r2SCAN predicts that NdRuSi3 (space group I4mm) has a mean atomic volume of 18 A^3/atom. r2SCAN predicts that PbBr₆ (lead bromide) (space group #12) has a mean atomic volume of 35 A^3/atom. r2SCAN gives YCu2Ag3 (space group P6/mmm) a mean atomic volume of 18 A^3/atom. r2SCAN+rVV10 predicts that Pd₅CdAs (palladium cadmium arsenide) (space group #123) has a mean atomic volume of 16 A^3/atom.